Simulation summary

Compound & Symmetry & Theory & Result & experimental value \\
\hline
metaboric acid(0001) & P3$_{2}$ & r2SCAN+rVV10 & surface energy σ 0.30 J m-2 & - \\
strontium molybdate(IV) & C2/c & DFT (r2SCAN) & crystal density 5.99 g cm⁻³; decomposition energy (negative if stable) 39 meV/atom; E$_{coh}$ 5.79 eV per atom; DOS(E$_{F}$) 0.25 per eV per atom & SrMoO3 (perovskite, Pm-3m): density = 6.12 g/cm³ (from unit-cell volume) \\